* amorphous SiO2 with 4.1 OH per nm², reaction O-H* + Ru(tmm)(CO)3 → O-Ru(CO)3(tmm·H)* (Ru(tmm)(CO)3 = tricarbonyl(trimethylenemethane)ruthenium) at a full inhibitor layer of pivalic acid (bound by tBuCOOH + OH* → C5H9O2* + H2O; 2.8 per nm²), less one molecule per cell,, 1.45 nm² cell: HSE06-D3(BJ)//r2SCAN+rVV10 (remark: not checked against measurements; an unconfirmed saddle; one patch of a glass that a learned potential made; the slab has a lower form) transition-state energy (relative to the separated reactants) 0.97 eV, activation barrier (from the adsorbed state) 1.72 eV, shift of the transition-state energy by the inhibitor (inhibited less uninhibited surface, each at its best site) 0.85 eV